When the reaction Zn(C2H5)2(g) → ZnC2H5* + C2H5* (dissociative adsorption; ZnC2H5 goes to the As atom and C2H5 to the Ga atom) at two top atoms that face each other across a trough (bare Ga and bare As) on clean GaAs(110) (1.35 nm² cell) is calculated with r2SCAN+rVV10, the length of the new Zn-As bond in the product is 2.39 Å and the length of the new C-Ga bond in the product is 2.02 Å.